Calculated properties

bare W(110), reaction AlCl3 → AlCl2* + Cl* at a full inhibitor layer of aniline (bound by aniline → C6H6N* + ½ H2; 2.7 per nm²), less one molecule per cell,, 1.48 nm² cell by r2SCAN+rVV10 => length of the reacting Al–Cl bond in the transition-state structure 2.80 Å, length of the reacting Al–W bond in the transition-state structure 2.88 Å, length of the reacting Cl–W bond in the transition-state structure 2.52 Å